crystal & symmetry & system & theory & remark & result \\
\hline
BaSrZnTeO$_6$ & Cm & - & DFT (PBEsol) & without LO-TO splitting & highest zone-center phonon frequency 692 cm⁻¹ \\
Y$_3$SiC & Pm$\bar{3}$m & at the lattice parameters of Sc$_3$SiC & DFT (PBEsol) & - & mean distance to the nearest neighbour 2.372 Å; mean distance from the Y site to its 2 nearest neighbours 2.190 Å \\
CuPt-ordered InAlP2 & R3m & at 2 GPa & DFT (r2SCAN) & - & change in volume -2.392 % \\
Sc$_2$IrAg & Fm$\bar{3}$m & - & DFT (PBEsol) & - & bulk modulus 135 GPa \\
GaSb$_3$STe$_5$ & R3m & at 1 gigapascals & r2SCAN+rVV10 & - & density of states within about 0.2 eV of the Fermi level 0.117 states/eV per atom \\
CdSiBr$_6$ & R$\bar{3}$ & - & DFT (r2SCAN) & - & volume 27.3 Å³ per atom \\
CoMn$_7$ & Fm$\bar{3}$m & - & HSE12 & - & theoretical band gap 0.00 eV \\
RbCdTlCl$_6$ & P312 & - & DFT (r2SCAN) & without LO-TO splitting & highest zone-center phonon frequency 247 cm⁻¹ \\
KBr$_2$ & C2/m & +3% equibiaxial strain in (100) & DFT (r2SCAN) & - & lowest optical phonon at the zone centre (negative if imaginary) 29.73 cm⁻¹ \\
Ti$_2$NbMo$_5$ & C2/m & - & DFT (r2SCAN) & - & density of states within about 0.2 eV of the Fermi level 0.941 states/eV per atom \\
InSn & P4/mmm & uniaxial [100] strain of +2%, laterally clamped & DFT (r2SCAN) & - & mean distance to the nearest neighbour 3.200 Å; shortest distance from Sn to its first shell of neighbours 3.200 Å; longest distance from Sn to its first shell of neighbours 3.483 Å \\
Cd$_4$Se$_3$O & Cm & - & MACE-MPA-0 (machine-learned potential) & - & transverse speed of sound in a polycrystal 1.466 km/s; elastic Debye temperature 166.1 K \\